## KLiTa2O6 [C2], +2% biaxial strain in the (010) plane
PBE results
calculated Eg: 4.26 eV